DFT results

| Formula | Symmetry | Method | Remark | Formation energy from the elements [eV atom⁻¹] |
|---|---|---|---|---|
| 2H-NbSe2 | P63/mmc | HSE06 | doubtful: it includes the strain energy of another functional's geometry | -0.97 |